Calculated properties

1. CH3CH(CH3)OH* → CH3CH(CH2)OH* + H* on Ir(111) precovered with 2.9 PF3/nm², slab area 1.03 × 10⁻¹⁴ cm² per cell: r2SCAN+rVV10//rev-vdW-DF2 (remark: the same calculation in rev-vdW-DF2 missed its lab check on clean surfaces' barriers) activation barrier relative to the adsorbed reactant 0.60 eV, ΔETS relative to the clean surface (gas-phase reference for both) -0.02 eV
2. CH3OH* → CH3O* + H* on Ru(10-15) precovered with 5.9 C2H5/nm², slab area 1.35 × 10⁻¹⁴ cm² per cell: optB88-vdW//rev-vdW-DF2 (remark: the same calculation in rev-vdW-DF2 missed its lab check on clean surfaces' barriers; the layer rearranges into a higher form than its reference, and a lower one may exist; the layer rearranges into a lower form than its reference; the layer has a lower arrangement that the search missed; the search may have missed a lower arrangement of the layer) reverse activation barrier from the separately adsorbed products 1.01 eV
3. amorphous 3:2:1 indium-gallium-zinc oxide, 102 O atoms, non-defective cell, melt-quench realization 4: HSE06 on r2SCAN geometries (remark: such values missed their lab check; a learned potential made the glass) mean absolute ¹⁷O NQCC (C_Q) over all O nuclei 3.89 MHz, magnitude of the ¹⁷O quadrupole coupling constant C_Q averaged over the 46 atoms with 3 metal nearest neighbors 5.01 MHz, magnitude of the ¹⁷O quadrupole coupling constant C_Q averaged over the 55 atoms with 4 metal nearest neighbors 2.97 MHz
4. (111) face of bare rhodium, ordered monolayer of the thiol C2H6S (R-SH → RS* + ½ H2, R = ethyl), surface density 4.6 molecules per nm², 2 in each cell: optB88-vdW on rev-vdW-DF2 geometries (remark: this kind of calculation missed its lab check; such changes were mostly too negative; noisy by about 0.05 eV) ΔWF upon coating -1.72 eV
5. interstitial C near the interface of SiO2 on 4H-SiC(11-20), 0.7 Å into the amorphous SiO2 from interface 2, bonded to 1 C + 1 O at charge +2, bonded to 1 O + 2 Si at charge -2: HSE06 (remark: one site in one model; a metastable level; includes a wider rearrangement of the stack; this method missed its lab check) (+2/+1) charge transition level above the VBM of 4H-SiC 1.72 eV, +2/+1 transition level below the CBM of 4H-SiC 1.41 eV, defect level (+2/+1) above EV of a-SiO2 3.84 eV, (+2/+1) charge transition level below the CBM of amorphous SiO2 3.63 eV, (+1/0) charge transition level above the VBM of 4H-SiC 0.34 eV, +1/0 transition level below the CBM of 4H-SiC 2.80 eV
6. one Ne atom on free-standing graphene with a trivacancy: transition-state theory on RPBE-D3(0) on r2SCAN+rVV10 geometries (remark: not checked against measurements; assumes that the spin changes freely; rough, by a factor of ten or more; no tunnelling) base-10 logarithm of the membrane-crossing rate per opening in s⁻¹ from the gas phase at 1 bar and 25 °C -48.2, base-10 logarithm of the membrane-crossing rate per opening in s⁻¹ from the gas phase at 1 bar and 400 °C -18.0
7. (0001)-oriented α-Al2O3 with a hydroxylated surface (15.3 bridging OH sites/nm²), band of the antisymmetric Hf-O stretch of OH bonded to Hf (the lower in wavenumber of 2 such; one mode per cell) at the reacting site before the step O-H* + O-Hf(OH)3* → (O)2Hf(OH)2* + H2O (earlier: HfCl4 binds at O-H and loses Cl as HCl, then H2O replaces the grafted group's Cl with OH, releasing HCl (three times)), computational cell 1.4 nm² in area: PBEsol (remark: not checked against measurements; less sure, as it couples to atoms that were held) infrared intensity per cell for polarization perpendicular to the surface 7.8 km/mol
8. interstitial H near the interface of non-crystalline SiO2 on β-Ga2O3(-201), 1.6 Å into the amorphous SiO2 from interface 2, bonded to 1 O at charge +1, bonded to 1 Ga at charge -1, Fermi level at the VBM of β-Ga2O3, against H2 molecules: HISS (remark: one site in one model; its depth differs with its charge; not checked against measurements) formation energy for a defect charge of +1 -4.95 eV